First-principles data

Compound, System, Method, Remark, Result
H-terminated Si(110) (one H per surface Si atom), "etch step (*Si)(*SiH)SiF2 + HCl(g) → (*SiH)SiClF2 + *SiH (HCl breaking the Si-Si back bond; once the site has reacted with 1 HF), 1.25 nm² cell", rev-vdW-DF2//r2SCAN+rVV10, not checked against measurements, energy change on adsorption of the intact reactant (negative if bound) -0.23 eV; reaction energy from separated reactants to product -1.40 eV
α-cristobalite SiO2(101) with 4.9 Q3 silanols per nm², "etch step (*CH2)2(*O)SiF + H2O(g) → (*CH2)(*O)SiF(OH) + *CH3 (H2O breaking the Si-C back bond; CH2 in place of two of the site's O neighbours), 1.63 nm² cell", ωB97M-V//r2SCAN+rVV10, not checked against measurements, energy of adsorption before the reaction step (negative if bound) -0.55 eV; reaction energy from the separated reactants to the product -0.56 eV